First-principles data

wurtzite GaN [P63mc], Mn on Ga's site next to O on N's site, charge +1, spin 2, about Cs symmetry, nucleus: Mn with 3 N at 1.93 to 1.94 Å and 1 O at 2.15 Å, part of the defect and with the most spin / HSE06 (remark: transition-metal guests' couplings missed their lab check; the orbital term is left out, and may be large) / isotropic hyperfine constant a of ⁵⁵Mn: -67.7 MHz / ⁵⁵Mn dipolar HFC constant (A∥ − A_iso)/2: 22.2 MHz